Relaxed structures from a DFT study of the O vacancy at the threading edge (a-type) dislocation in ZnO (P63mc)

They can include metastable forms and reference structures, such as a clean host or a free molecule. Learned potentials proposed many of the starting structures, and made any amorphous part.

The defect in the perfect supercell (O335Zn336, charge +2), relaxed in r2SCAN:
671
Lattice="17.7938 -19.6126 0 21.0291 19.6126 0 0 0 10.4225" pbc="T T T"
Zn 22.736 -14.942 0.02
Zn 11.307 -12.133 0.004
Zn 14.513 -12.065 0.021
Zn 21.075 -12.064 0.02
Zn 24.281 -12.132 0.002
Zn 16.177 -9.305 0.009
Zn 19.412 -9.305 0.008
Zn 1.661 -1.013 0.021
Zn 4.882 -0.951 0.01
Zn 33.94 -0.952 0.008
Zn 37.161 -1.013 0.02
Zn 32.322 1.85 0.009
Zn 6.5 1.852 0.009
Zn 33.88 4.67 0.021
Zn 21.028 15.856 0.002
Zn 17.794 -12.096 0.053
Zn 3.274 1.845 0.053
Zn 35.548 1.844 0.053
Zn 17.794 -18.198 0.214
Zn 15.784 -14.717 0.214
Zn 19.803 -14.717 0.213
O 14.558 -0.933 1.95
O 17.794 -0.933 1.947
O 21.03 -0.933 1.946
O 24.265 -0.933 1.948
O 16.177 1.869 1.945
O 19.412 1.869 1.943
O 22.647 1.869 1.945
O 14.559 4.671 1.947
O 17.794 4.671 1.943
O 21.029 4.671 1.944
O 24.264 4.671 1.948
O 16.177 7.472 1.946
O 19.412 7.473 1.945
O 22.647 7.473 1.947
O 14.559 10.272 1.95
O 17.794 10.274 1.95
O 22.636 -14.945 1.992
O 11.328 -12.145 1.98
O 14.565 -12.149 1.993
O 17.794 -12.14 2.021
O 21.022 -12.149 1.992
O 24.259 -12.144 1.978
O 9.707 -9.342 1.964
O 12.941 -9.342 1.975
O 16.174 -9.341 1.985
O 19.413 -9.341 1.984
O 22.647 -9.342 1.973
O 25.881 -9.341 1.96
O 8.088 -6.539 1.96
O 11.322 -6.538 1.962
O 14.557 -6.538 1.964
O 17.794 -6.539 1.966
O 21.03 -6.538 1.961
O 24.266 -6.538 1.957
O 27.5 -6.539 1.953
O 30.735 -6.539 1.953
O 6.469 -3.737 1.966
O 9.704 -3.736 1.96
O 12.94 -3.735 1.956
O 16.176 -3.735 1.954
O 19.412 -3.735 1.953
O 22.648 -3.735 1.951
O 25.883 -3.735 1.951
O 29.118 -3.736 1.955
O 32.354 -3.737 1.962
O 1.614 -0.925 1.993
O 4.85 -0.935 1.986
O 8.086 -0.933 1.968
O 11.322 -0.933 1.956
O 27.5 -0.933 1.954
O 30.736 -0.934 1.966
O 33.973 -0.935 1.984
O 37.209 -0.925 1.992
O 3.236 1.867 2.021
O 6.469 1.871 1.985
O 9.705 1.869 1.962
O 12.941 1.869 1.951
O 25.882 1.87 1.95
O 29.117 1.869 1.962
O 32.353 1.87 1.985
O 35.587 1.867 2.02
O 8.086 4.671 1.972
O 11.323 4.671 1.956
O 27.499 4.671 1.956
O 30.737 4.671 1.973
O 33.98 4.667 1.993
O 9.704 7.471 1.96
O 12.941 7.471 1.95
O 25.882 7.472 1.952
O 29.119 7.471 1.962
O 11.323 10.272 1.953
O 21.029 10.274 1.951
O 24.264 10.274 1.953
O 27.5 10.272 1.957
O 16.177 13.074 1.956
O 19.412 13.077 1.96
O 22.646 13.077 1.961
O 25.881 13.074 1.961
O 17.796 15.878 1.973
O 21.029 15.882 1.978
O 24.262 15.877 1.974
O 17.794 -17.745 2.063
O 16.176 -14.943 2.064
O 19.411 -14.944 2.063
Zn 12.927 -13.068 2.627
Zn 22.661 -13.067 2.626
Zn 11.315 -10.267 2.602
Zn 14.55 -10.254 2.618
Zn 21.039 -10.253 2.617
Zn 24.274 -10.266 2.599
Zn 27.506 -10.271 2.586
Zn 17.794 -10.238 2.628
Zn 9.704 -7.47 2.589
Zn 12.938 -7.461 2.594
Zn 16.174 -7.453 2.599
Zn 19.416 -7.453 2.598
Zn 22.652 -7.459 2.591
Zn 25.886 -7.468 2.584
Zn 29.118 -7.473 2.58
Zn 4.858 -4.68 2.594
Zn 8.092 -4.674 2.589
Zn 11.325 -4.666 2.586
Zn 14.559 -4.66 2.585
Zn 17.795 -4.658 2.584
Zn 21.031 -4.66 2.582
Zn 24.265 -4.664 2.58
Zn 27.497 -4.67 2.58
Zn 30.729 -4.676 2.584
Zn 3.247 -1.886 2.618
Zn 6.483 -1.879 2.601
Zn 9.714 -1.869 2.588
Zn 12.946 -1.864 2.581
Zn 16.179 -1.862 2.577
Zn 19.413 -1.861 2.575
Zn 22.646 -1.863 2.575
Zn 25.878 -1.867 2.578
Zn 29.108 -1.872 2.585
Zn 32.339 -1.88 2.599
Zn 35.575 -1.887 2.617
Zn 4.883 0.917 2.628
Zn 8.105 0.93 2.599
Zn 11.333 0.934 2.584
Zn 14.564 0.937 2.576
Zn 17.796 0.938 2.572
Zn 21.028 0.937 2.572
Zn 24.26 0.936 2.575
Zn 27.49 0.933 2.582
Zn 30.717 0.928 2.598
Zn 33.939 0.915 2.627
Zn 6.492 3.735 2.617
Zn 9.719 3.736 2.591
Zn 12.949 3.737 2.578
Zn 16.18 3.737 2.572
Zn 19.412 3.737 2.571
Zn 22.643 3.737 2.572
Zn 25.874 3.736 2.579
Zn 29.103 3.734 2.591
Zn 32.33 3.733 2.617
Zn 8.1 6.542 2.599
Zn 11.33 6.539 2.583
Zn 14.562 6.538 2.575
Zn 17.795 6.537 2.572
Zn 21.028 6.537 2.573
Zn 24.26 6.537 2.576
Zn 27.492 6.538 2.585
Zn 30.723 6.541 2.601
Zn 12.944 9.338 2.578
Zn 16.177 9.336 2.576
Zn 19.411 9.335 2.576
Zn 22.645 9.335 2.578
Zn 25.878 9.337 2.582
Zn 29.111 9.34 2.589
Zn 14.557 12.135 2.58
Zn 17.793 12.134 2.583
Zn 21.028 12.133 2.585
Zn 24.263 12.134 2.586
Zn 27.499 12.137 2.587
Zn 16.169 14.931 2.591
Zn 19.409 14.93 2.599
Zn 22.647 14.93 2.6
Zn 21.029 17.727 2.626
Zn 14.508 -15.905 2.684
Zn 17.794 -15.877 2.696
Zn 21.079 -15.904 2.683
Zn 16.175 -13.018 2.684
Zn 19.413 -13.018 2.683
Zn 1.666 0.904 2.684
Zn 37.156 0.903 2.684
O 17.795 0.936 4.55
O 21.029 0.936 4.549
O 16.177 3.737 4.55
O 19.412 3.738 4.548
O 17.794 6.54 4.55
O 14.543 -15.886 4.644
O 21.044 -15.886 4.643
O 12.946 -13.078 4.603
O 16.176 -13.058 4.644
O 19.412 -13.058 4.643
O 22.642 -13.078 4.601
O 11.327 -10.276 4.579
O 14.56 -10.27 4.593
O 17.794 -10.268 4.602
O 21.028 -10.27 4.592
O 24.261 -10.275 4.576
O 27.496 -10.275 4.563
O 9.709 -7.473 4.567
O 12.943 -7.469 4.571
O 16.177 -7.467 4.576
O 19.411 -7.467 4.575
O 22.645 -7.468 4.568
O 25.879 -7.473 4.562
O 29.114 -7.473 4.558
O 4.857 -4.671 4.571
O 8.092 -4.672 4.566
O 11.326 -4.669 4.563
O 14.56 -4.667 4.562
O 17.794 -4.666 4.562
O 21.029 -4.667 4.559
O 24.263 -4.668 4.558
O 27.496 -4.671 4.558
O 30.731 -4.672 4.562
O 3.239 -1.87 4.593
O 6.475 -1.87 4.577
O 9.709 -1.869 4.565
O 12.943 -1.867 4.558
O 16.177 -1.865 4.555
O 19.412 -1.865 4.553
O 22.646 -1.866 4.553
O 25.88 -1.868 4.556
O 29.113 -1.87 4.563
O 32.348 -1.871 4.575
O 35.584 -1.87 4.592
O 1.633 0.924 4.644
O 4.858 0.931 4.603
O 8.092 0.932 4.576
O 11.326 0.934 4.561
O 14.56 0.935 4.553
O 24.263 0.935 4.552
O 27.497 0.933 4.56
O 30.731 0.931 4.575
O 33.965 0.931 4.602
O 37.19 0.924 4.644
O 6.473 3.733 4.592
O 9.708 3.734 4.568
O 12.943 3.736 4.556
O 22.646 3.737 4.55
O 25.88 3.736 4.556
O 29.114 3.734 4.568
O 32.35 3.733 4.593
O 8.085 6.536 4.576
O 11.321 6.537 4.56
O 14.558 6.539 4.553
O 21.029 6.54 4.55
O 24.265 6.539 4.554
O 27.501 6.538 4.562
O 30.738 6.536 4.578
O 12.938 9.338 4.556
O 16.175 9.34 4.553
O 19.412 9.341 4.554
O 22.647 9.341 4.556
O 25.883 9.34 4.559
O 29.12 9.338 4.567
O 14.556 12.14 4.558
O 17.794 12.143 4.561
O 21.029 12.144 4.563
O 24.265 12.143 4.564
O 27.503 12.139 4.564
O 16.172 14.941 4.568
O 19.412 14.945 4.576
O 22.647 14.945 4.577
O 21.029 17.749 4.602
O 17.794 -15.877 4.699
Zn 17.793 -17.81 5.221
Zn 16.12 -14.911 5.221
Zn 19.467 -14.911 5.221
Zn 22.686 -14.932 5.246
Zn 11.308 -12.133 5.214
Zn 14.53 -12.113 5.247
Zn 21.058 -12.112 5.246
Zn 24.28 -12.132 5.212
Zn 9.7 -9.336 5.198
Zn 12.93 -9.323 5.207
Zn 16.172 -9.316 5.217
Zn 19.417 -9.316 5.217
Zn 22.659 -9.322 5.204
Zn 25.889 -9.334 5.194
Zn 8.089 -6.54 5.193
Zn 11.321 -6.531 5.194
Zn 14.557 -6.524 5.198
Zn 17.795 -6.521 5.198
Zn 21.033 -6.523 5.195
Zn 24.269 -6.529 5.189
Zn 27.5 -6.537 5.186
Zn 30.732 -6.543 5.186
Zn 6.479 -3.745 5.199
Zn 9.711 -3.736 5.192
Zn 12.944 -3.73 5.189
Zn 16.178 -3.726 5.187
Zn 19.413 -3.725 5.186
Zn 22.648 -3.728 5.184
Zn 25.88 -3.733 5.184
Zn 29.111 -3.74 5.188
Zn 32.343 -3.747 5.196
Zn 1.628 -0.974 5.247
Zn 33.952 -0.951 5.217
Zn 37.194 -0.975 5.246
Zn 4.87 -0.95 5.218
Zn 8.101 -0.94 5.2
Zn 11.332 -0.933 5.189
Zn 14.563 -0.929 5.183
Zn 17.796 -0.927 5.18
Zn 21.029 -0.928 5.179
Zn 24.261 -0.931 5.181
Zn 27.492 -0.935 5.187
Zn 30.721 -0.942 5.198
Zn 6.493 1.862 5.217
Zn 9.72 1.867 5.196
Zn 12.949 1.87 5.184
Zn 16.18 1.871 5.178
Zn 19.412 1.872 5.176
Zn 22.644 1.871 5.178
Zn 25.874 1.868 5.184
Zn 29.102 1.865 5.196
Zn 32.329 1.86 5.217
Zn 8.11 4.673 5.204
Zn 11.335 4.671 5.188
Zn 14.564 4.671 5.18
Zn 17.796 4.671 5.176
Zn 21.027 4.671 5.177
Zn 24.259 4.67 5.181
Zn 27.488 4.67 5.189
Zn 30.713 4.671 5.205
Zn 33.93 4.679 5.247
Zn 9.715 7.474 5.194
Zn 12.945 7.471 5.184
Zn 16.178 7.47 5.179
Zn 19.411 7.47 5.178
Zn 22.644 7.47 5.181
Zn 25.877 7.471 5.186
Zn 29.108 7.473 5.196
Zn 11.326 10.273 5.186
Zn 14.558 10.269 5.183
Zn 17.793 10.268 5.183
Zn 21.028 10.268 5.184
Zn 24.263 10.269 5.187
Zn 27.497 10.27 5.19
Zn 16.172 13.064 5.189
Zn 19.409 13.064 5.194
Zn 22.647 13.064 5.195
Zn 25.884 13.065 5.193
Zn 17.785 15.856 5.204
Zn 21.028 15.857 5.213
Zn 24.272 15.857 5.206
Zn 17.794 -12.104 5.264
Zn 3.268 1.849 5.264
Zn 35.555 1.848 5.264
O 17.794 -17.766 7.247
O 16.158 -14.933 7.247
O 19.429 -14.933 7.246
O 22.653 -14.94 7.223
O 11.322 -12.141 7.193
O 14.552 -12.137 7.225
O 17.793 -12.141 7.24
O 21.035 -12.137 7.223
O 24.266 -12.14 7.191
O 9.704 -9.34 7.176
O 12.936 -9.335 7.184
O 16.177 -9.337 7.195
O 19.41 -9.337 7.194
O 22.652 -9.335 7.182
O 25.883 -9.339 7.172
O 8.087 -6.539 7.171
O 11.32 -6.536 7.172
O 14.557 -6.536 7.175
O 17.794 -6.535 7.176
O 21.031 -6.536 7.173
O 24.268 -6.535 7.167
O 27.501 -6.538 7.164
O 30.735 -6.539 7.164
O 6.47 -3.738 7.177
O 9.704 -3.736 7.17
O 12.94 -3.735 7.167
O 16.176 -3.734 7.165
O 19.412 -3.734 7.163
O 22.648 -3.734 7.162
O 25.884 -3.734 7.162
O 29.117 -3.737 7.166
O 32.352 -3.738 7.174
O 1.618 -0.942 7.224
O 4.855 -0.935 7.196
O 8.089 -0.935 7.178
O 11.324 -0.933 7.167
O 14.559 -0.932 7.161
O 17.794 -0.932 7.158
O 21.03 -0.932 7.157
O 24.265 -0.932 7.159
O 27.499 -0.933 7.164
O 30.733 -0.935 7.176
O 33.967 -0.935 7.194
O 37.204 -0.942 7.224
O 3.235 1.867 7.24
O 6.472 1.866 7.195
O 9.707 1.869 7.174
O 12.942 1.869 7.162
O 16.177 1.869 7.156
O 19.412 1.87 7.154
O 22.647 1.87 7.156
O 25.881 1.869 7.161
O 29.116 1.868 7.173
O 32.351 1.865 7.194
O 35.587 1.867 7.24
O 8.094 4.672 7.182
O 11.327 4.671 7.166
O 14.561 4.671 7.158
O 17.795 4.671 7.154
O 21.029 4.671 7.155
O 24.263 4.671 7.158
O 27.496 4.671 7.167
O 30.728 4.672 7.183
O 33.963 4.672 7.224
O 9.707 7.472 7.172
O 12.942 7.471 7.161
O 16.177 7.472 7.157
O 19.412 7.472 7.156
O 22.646 7.472 7.158
O 25.881 7.472 7.163
O 29.116 7.471 7.174
O 11.324 10.273 7.164
O 14.559 10.271 7.161
O 17.794 10.273 7.161
O 21.029 10.273 7.162
O 24.264 10.273 7.165
O 27.499 10.271 7.168
O 16.176 13.071 7.167
O 19.412 13.073 7.172
O 22.646 13.073 7.173
O 25.882 13.071 7.171
O 17.793 15.87 7.182
O 21.029 15.875 7.191
O 24.265 15.87 7.184
Zn 17.794 -15.877 7.385
Zn 14.521 -15.886 7.845
Zn 21.067 -15.885 7.845
Zn 12.919 -13.063 7.837
Zn 22.669 -13.062 7.835
Zn 16.165 -13.039 7.845
Zn 19.423 -13.038 7.845
Zn 11.313 -10.264 7.811
Zn 24.275 -10.262 7.809
Zn 27.507 -10.27 7.796
Zn 14.549 -10.242 7.817
Zn 17.794 -10.24 7.835
Zn 21.04 -10.242 7.816
Zn 9.704 -7.469 7.8
Zn 12.936 -7.456 7.804
Zn 16.175 -7.45 7.808
Zn 19.414 -7.45 7.807
Zn 22.654 -7.455 7.801
Zn 25.886 -7.466 7.795
Zn 29.117 -7.473 7.792
Zn 4.861 -4.684 7.804
Zn 8.094 -4.674 7.8
Zn 11.325 -4.665 7.797
Zn 14.56 -4.659 7.796
Zn 17.795 -4.656 7.795
Zn 21.031 -4.658 7.793
Zn 24.266 -4.662 7.791
Zn 27.497 -4.67 7.791
Zn 30.728 -4.677 7.795
Zn 3.256 -1.893 7.817
Zn 6.486 -1.879 7.81
Zn 9.716 -1.87 7.798
Zn 12.947 -1.864 7.792
Zn 16.179 -1.861 7.788
Zn 19.413 -1.86 7.786
Zn 22.646 -1.862 7.786
Zn 25.877 -1.866 7.789
Zn 29.106 -1.873 7.796
Zn 32.336 -1.881 7.808
Zn 35.565 -1.894 7.816
Zn 1.643 0.905 7.845
Zn 4.881 0.918 7.835
Zn 8.107 0.928 7.808
Zn 11.335 0.934 7.794
Zn 14.565 0.937 7.787
Zn 17.796 0.938 7.783
Zn 21.028 0.937 7.783
Zn 24.259 0.935 7.786
Zn 27.488 0.932 7.793
Zn 30.715 0.925 7.808
Zn 33.941 0.917 7.835
Zn 37.179 0.905 7.845
Zn 6.503 3.73 7.816
Zn 9.724 3.735 7.8
Zn 12.951 3.737 7.789
Zn 16.181 3.737 7.783
Zn 19.412 3.737 7.782
Zn 22.643 3.736 7.784
Zn 25.872 3.735 7.79
Zn 29.098 3.734 7.801
Zn 32.319 3.728 7.817
Zn 8.104 6.542 7.808
Zn 11.332 6.539 7.794
Zn 14.563 6.537 7.786
Zn 17.795 6.537 7.783
Zn 21.027 6.536 7.784
Zn 24.259 6.537 7.788
Zn 27.49 6.537 7.796
Zn 30.72 6.54 7.81
Zn 12.944 9.338 7.789
Zn 16.177 9.336 7.787
Zn 19.411 9.335 7.787
Zn 22.645 9.335 7.789
Zn 25.878 9.337 7.793
Zn 29.111 9.34 7.8
Zn 14.556 12.134 7.791
Zn 17.791 12.132 7.794
Zn 21.028 12.131 7.796
Zn 24.265 12.133 7.797
Zn 27.5 12.136 7.797
Zn 16.166 14.928 7.801
Zn 19.407 14.927 7.809
Zn 22.649 14.927 7.81
Zn 21.028 17.719 7.836
O 14.545 -15.89 9.834
O 21.042 -15.89 9.834
O 12.955 -13.084 9.82
O 16.181 -13.058 9.835
O 19.406 -13.058 9.834
O 22.632 -13.083 9.819
O 11.331 -10.277 9.79
O 17.794 -10.268 9.814
O 24.257 -10.277 9.787
O 27.495 -10.276 9.774
O 14.561 -10.245 9.797
O 21.027 -10.245 9.796
O 9.71 -7.474 9.778
O 12.942 -7.462 9.782
O 16.179 -7.461 9.786
O 19.41 -7.461 9.785
O 22.646 -7.462 9.778
O 25.878 -7.474 9.773
O 29.113 -7.475 9.769
O 4.862 -4.676 9.782
O 8.094 -4.673 9.778
O 11.327 -4.668 9.774
O 14.561 -4.665 9.774
O 17.795 -4.662 9.773
O 21.028 -4.664 9.771
O 24.263 -4.667 9.769
O 27.495 -4.673 9.769
O 30.729 -4.674 9.773
O 3.261 -1.882 9.797
O 6.481 -1.872 9.788
O 9.713 -1.87 9.776
O 12.945 -1.866 9.769
O 16.178 -1.864 9.766
O 19.412 -1.863 9.764
O 22.645 -1.865 9.764
O 25.878 -1.868 9.767
O 29.109 -1.873 9.773
O 32.341 -1.873 9.786
O 35.562 -1.882 9.796
O 1.635 0.928 9.834
O 4.858 0.93 9.814
O 8.097 0.927 9.786
O 11.329 0.933 9.772
O 14.561 0.936 9.764
O 17.795 0.937 9.761
O 21.029 0.937 9.761
O 24.262 0.935 9.764
O 27.494 0.932 9.771
O 30.726 0.926 9.785
O 33.964 0.93 9.813
O 37.188 0.929 9.834
O 6.494 3.72 9.796
O 9.715 3.732 9.778
O 12.945 3.736 9.767
O 16.178 3.738 9.761
O 19.412 3.738 9.759
O 22.645 3.738 9.761
O 25.878 3.736 9.767
O 29.108 3.732 9.779
O 32.328 3.719 9.796
O 8.082 6.534 9.787
O 11.32 6.537 9.772
O 14.558 6.539 9.764
O 17.794 6.54 9.761
O 21.029 6.54 9.762
O 24.265 6.539 9.766
O 27.501 6.537 9.774
O 30.741 6.533 9.789
O 12.938 9.338 9.767
O 16.175 9.341 9.765
O 19.412 9.342 9.765
O 22.647 9.342 9.767
O 25.884 9.34 9.771
O 29.122 9.336 9.778
O 14.554 12.138 9.769
O 17.793 12.143 9.772
O 21.029 12.145 9.774
O 24.265 12.143 9.775
O 27.505 12.137 9.775
O 16.167 14.936 9.779
O 19.411 14.949 9.788
O 22.648 14.949 9.789
O 21.029 17.76 9.819
Zn 9.701 -9.337 10.409
Zn 12.924 -9.311 10.421
Zn 22.665 -9.31 10.419
Zn 25.888 -9.335 10.405
Zn 8.09 -6.542 10.405
Zn 11.319 -6.528 10.407
Zn 14.557 -6.521 10.409
Zn 17.795 -6.514 10.411
Zn 21.033 -6.519 10.406
Zn 24.271 -6.525 10.402
Zn 27.499 -6.538 10.398
Zn 30.73 -6.544 10.398
Zn 6.482 -3.747 10.411
Zn 9.712 -3.737 10.405
Zn 12.944 -3.729 10.401
Zn 16.178 -3.723 10.399
Zn 19.414 -3.723 10.397
Zn 22.648 -3.727 10.396
Zn 25.88 -3.732 10.396
Zn 29.109 -3.742 10.4
Zn 32.339 -3.749 10.407
Zn 8.107 -0.943 10.413
Zn 11.334 -0.933 10.401
Zn 14.564 -0.928 10.395
Zn 17.796 -0.926 10.392
Zn 21.029 -0.927 10.391
Zn 24.26 -0.93 10.393
Zn 27.489 -0.936 10.399
Zn 30.715 -0.945 10.411
Zn 9.723 1.865 10.407
Zn 12.951 1.87 10.396
Zn 16.181 1.872 10.39
Zn 19.412 1.872 10.388
Zn 22.643 1.871 10.389
Zn 25.873 1.868 10.395
Zn 29.099 1.863 10.407
Zn 8.123 4.671 10.419
Zn 11.339 4.671 10.401
Zn 14.566 4.671 10.392
Zn 17.796 4.672 10.388
Zn 21.027 4.671 10.388
Zn 24.257 4.671 10.392
Zn 27.483 4.67 10.402
Zn 30.7 4.67 10.42
Zn 9.714 7.474 10.405
Zn 12.945 7.471 10.395
Zn 16.178 7.471 10.391
Zn 19.411 7.471 10.39
Zn 22.644 7.471 10.392
Zn 25.877 7.471 10.397
Zn 29.109 7.472 10.407
Zn 11.325 10.272 10.398
Zn 14.557 10.267 10.395
Zn 17.793 10.268 10.394
Zn 21.028 10.269 10.396
Zn 24.263 10.269 10.398
Zn 27.498 10.268 10.402
Zn 16.169 13.06 10.402
Zn 19.409 13.065 10.405
Zn 22.647 13.065 10.406
Zn 25.887 13.061 10.406
Zn 17.777 15.845 10.419
Zn 24.28 15.846 10.421
